DFT results

Q: What does SevenNet-l3i5 (machine-learned potential) give for hexagonal AlHf$_{4}$N$_{3}$ (space group P6$_{3}$/mmc)?
A: The min. optical phonon freq. at Γ (imag. as negative) is 26.27 1/cm.

Task: estimate the GGA-PBE result for hexagonal GeHfPd$_{4}$ (space group P$\bar{6}$m2).
Answer: density of states within about 0.2 eV of the Fermi energy 0.584 states/eV per atom

Q: What does GFN1-xTB (tight binding) give for monoclinic C$_{6}$Si$_{5}$Sn (space group C2) (at 10 GPa)?
A: The directional harmonic mean hole mass ⟨1/m$_{h}$*⟩⁻¹ is 0.803 m_0.

Task: estimate the PET-OMat-S+D3(BJ) (machine-learned potential) result for InGaAlP3 (space group Cm).
Answer: bulk modulus B$_{0}$ 77 GPa

Q: What does PET-OMat-S (machine-learned potential) give for hexagonal BiTaTe$_{4}$ (space group P$\bar{6}$m2) (remark: doubtful: it includes the strain energy of another functional's geometry)?
A: The E$_{form}$ is -0.1 eV per atom.

Task: estimate the GGA-PBE result for SnSi3 (space group P-4m2) (+2% biaxial strain in the (110) plane, other dimensions held) (remark: doubtful: the gap is so narrow that the bands may be inverted).
Answer: average electron effective mass 0.27 m_0

Task: estimate the r²SCAN result for tetragonal AsBrNaY (space group P4/mmm) (-3% biaxial strain in the (001) plane).
Answer: volume 24 Å³ per atom

Task: estimate the PET-OMat-S+D3(BJ) (machine-learned potential) result for Ga2SiTe (space group P3m1) (+2% biaxial strain in the (0001) plane, other dimensions held) (remark: without LO-TO splitting).
Answer: highest Γ-point phonon frequency 344 1/cm